When neutral V_As (site 2 of 2) in La8As4PSe3 (R-3m, no. 166) (32-site supercell) is calculated with r²SCAN, the mean outward relaxation of the nearest neighbours around the defect is 0.028 Å and the greatest distance moved by any host atom is 0.051 Å.

We ran r²SCAN on neutral Zn_La in La2Zn3GaGe4 (P-4m2, no. 115) (30-site supercell) and found that its electronic density of states near the Fermi level (within about 0.4 eV) is 0.271 states/eV per atom.

We ran r²SCAN on Hg_Ag in Rb2AgBr3 (Pnma, no. 62) (1/8 substitution) and found that its a-axis lattice constant is 9.628 Å, its lattice parameter b is 4.726 Å, its c is 18.78 Å, its mean distance between the dopant and its 4 nearest neighbours is 2.923 Å and its volumetric strain based on volume per atom is 1.097 %.

We ran DD-r²SCANH on neutral Hf_i in CuInHf2O6 (R3, no. 146) (70-site supercell) and found that its computed largest energy gap near the Fermi level is 2.834 eV and its computed occupied-unoccupied gap is 2.834 eV.